orthorhombic ordered PdGe0.5Si0.5 [Pmc21, no. 26], (010)-oriented surface, 18.8 Å film by r²SCAN (remark: doubtful: it includes the strain energy of another functional's geometry) → surface energy 1.63 J/m2
monoclinic Ge4Si3 [Cm, no. 8], indium on the germanium site (In_Ge) (site 4 of 8), 1 in 24 by PBE → substitution energy 0.90 eV
2H-SiC, (10-10)-oriented surface, 5.4 Å film, hydrogen-capped by HSE06@PBE → ionization potential 5.67 eV
trigonal ordered CuIn0.5Ga0.5O2 [P-3m1, no. 164], (10-10)-oriented surface, 8.2 Å film by rSCAN → computed smallest direct gap 1.105 eV
tetragonal TiWAl6 intermetallic [P4/mmm, no. 123], neutral tungsten antisite on the titanium site (W_Ti), 32-atom cell, from the pure elements by RPBE (remark: doubtful: it includes the strain energy of another functional's geometry) → formation energy 1.10 eV
rhombohedral InBP2 [R3m, no. 160] by r²SCAN → density of states within about 0.4 eV of the Fermi level 0.065 states/eV per atom
orthorhombic platinum nickel germanide PtNiGe2 [Pmn21, no. 31], (100)-oriented surface, 7.2 Å film by PBEsol → work function 4.77 eV
rhombohedral ordered ScIn0.5Al0.5O3 [R3, no. 146], neutral scandium vacancy (V_Sc) (site 1 of 2), 40-atom cell by PBEsol → mean outward shift of the defect site's first shell of neighbours 0.193 Å, largest shift of a host atom 0.403 Å
monoclinic Ga3AlN3P [Cm, no. 8], (010)-oriented surface, 8.3 Å film by HSE06 → computed band gap 2.30 eV
tetragonal ordered Cs0.5Rb0.5H [P4/mmm, no. 123] by PBEsol → static dielectric constant 10.9
W2Mo3 [C2/m], (100) surface, 19.2 Å film by PBEsol → mean distance to the nearest neighbour 2.644 Å, distance between the film's outermost nuclei 17.59 Å, shortest distance between two atoms 2.503 Å
monoclinic yttrium scandium aluminum nitride YScAlN3 [P2/m, no. 10] by PBEsol → computed band gap 0.30 eV